hybrid DFT (HSE06) predicts that a V(Ti)^{×} center (next to 4 Ni, 6 Si and 2 Ti) in HfTi3Ni3Si5 (Pm, No. 6) (24-site supercell, all Δμ = 0 relative to the elemental phases) (remark: doubtful: it includes the strain energy of another functional's geometry) has an E_form of 2.20 eV.
hybrid DFT (HSE06) predicts that the (100) surface of BaMnFeP2 (I-4m2) (3.8 Å film) (remark: doubtful: it includes the strain energy of another functional's geometry) has a specific surface energy of 0.68 J/m^2.
DFT (PBEsol) predicts that Cs2InBr5 (I4mm, No. 107) has a harmonic mean of the directional hole effective masses of 1.512 m0, a G_VRH of 3.51 GPa, a Young's modulus E in the Hill approximation of 9.42 GPa, an elastic constant C11 of 13.86 GPa, an elastic constant C12 of 7.00 GPa and an elastic constant C13 of 8.66 GPa.
DFT (r2SCAN) gives the WMo3Ru4(11-20) surface (P-6m2, No. 187) (4.1 Å slab) a mean nearest-neighbour distance of 2.516 Å, a film thickness t from the outermost nuclear positions of 2.533 Å and a shortest interatomic distance of 2.421 Å.
DFT (PBEsol) predicts that the HfPdZn2(110) surface (F-43m, No. 216) (6.7 Å slab) has a workfunction of 4.20 eV.
OFR2 predicts that a Fe(Pt) center (site 3 of 3) in TiVPt3Si5 (P3m1, No. 156) (sublattice concentration 1/9) (remark: doubtful: it includes the strain energy of another functional's geometry) has a ΔE_sub of -0.11 eV.
mBEEF predicts that CoRuCuAl3 (I4/mmm, No. 139) (remark: doubtful: it includes the strain energy of another functional's geometry) has a formation energy per atom of -0.65 eV atom⁻¹.
DFT (r2SCAN) predicts that a Zr(In)^{×} center in Zr8In2C3N3 (P-3m1, No. 164) (48-site supercell, all Δμ = 0 relative to the elemental phases) has an E_form of 1.55 eV.
hybrid DFT (HSE06) gives a Mg(Au)^{×} center in MgAu2Bi (P4/mmm, No. 123) (32-atom simulation cell) (remark: doubtful) an electronic DOS in a window of about ±0.4 eV centered on the Fermi energy of 0.286 states/eV per atom.
hybrid DFT (HSE06) predicts that the Mg5Pd4In4(110) surface (I4/m, No. 87) (8.6 Å slab) has a workfunction of 3.94 eV.
DFT (r2SCAN) predicts that a V(Ga)^{×} center in Zr2GaN (P63/mmc, No. 194) (32-site supercell, all Δμ = 0 relative to the elemental phases) (remark: doubtful) has an E_form of 2.71 eV.
hybrid DFT (HSE06) predicts that La2TiN2Te2 (I4/mmm, No. 139) has a lattice parameter a of 4.150 Å, a c-axis length of 17.57 Å, a theoretical density of 6.681 g/cm^3, a mean nearest-neighbour distance of 2.513 Å and an avg. NN distance (Te) of 3.008 Å.